Computed values

* MgO4 (magnesium oxide) in P2/m: BEEF-vdW minimum optical phonon frequency ω_min at the Γ point (imaginary modes negative) 31.21 1/cm
* Ca2WTiO6 in C2/m: HSE06 minimum optical phonon frequency ω_min at the Γ point (imaginary modes negative) 82.98 1/cm
* V4NbCN4 in R3m: MACE-MPA-0 (machine-learned potential) minimum optical phonon frequency ω_min at the Γ point (imaginary modes negative) 17.75 1/cm
* Pb4SSe3 in Cmmm: PBEsol minimum optical phonon frequency ω_min at the Γ point (imaginary modes negative) 23.96 1/cm
* Ti2FeN (titanium iron nitride) in R-3m: MACE-MPA-0 (machine-learned potential) (remark: doubtful: it relaxed to a cell whose proportions differ from the given one's by over 8%) minimum optical phonon frequency ω_min at the Γ point (imaginary modes negative) 121.3 1/cm
* Na3CrCl6 (sodium chromium chloride) in P-31c: r2SCAN minimum optical phonon frequency ω_min at the Γ point (imaginary modes negative) 43.05 1/cm
* Co2Pd3 intermetallic in C2/m: PBEsol minimum optical phonon frequency ω_min at the Γ point (imaginary modes negative) 132.7 1/cm
* Mn4Co3Fe intermetallic in P4/mmm: PBEsol minimum optical phonon frequency ω_min at the Γ point (imaginary modes negative) 122.9 1/cm
* VCu3 intermetallic in Fm-3m: PBEsol minimum optical phonon frequency ω_min at the Γ point (imaginary modes negative) 183.3 1/cm
* Mo3Al4 intermetallic in I4/mmm: SevenNet-l3i5 (machine-learned potential) minimum optical phonon frequency ω_min at the Γ point (imaginary modes negative) 66.74 1/cm
* Ru2Ni3Ag3 intermetallic in Pmm2: SevenNet-l3i5 (machine-learned potential) minimum optical phonon frequency ω_min at the Γ point (imaginary modes negative) 48.38 1/cm
* Mn4PdAl5 intermetallic in P4/mmm: PET-OMat-S (machine-learned potential) minimum optical phonon frequency ω_min at the Γ point (imaginary modes negative) 72.01 1/cm